Simulation summary

With r2SCAN+rVV10, we obtain for the reaction Ta-N + H2S → Ta-SH + H-N of one molecule with one Ta-N bond in a-Ta3N5 (isolated glass, no molecule, typical Ta–N bond 2.09 Å, attacked Ta with 5 N, leaving N bonded to 4 Ta, angles to the bond 97°, 99° and 148°) (remark: a learned potential made the glass) an attacked-Ta Bader charge of 2.53 e and a QTAIM charge of the leaving N atom of -1.60 e.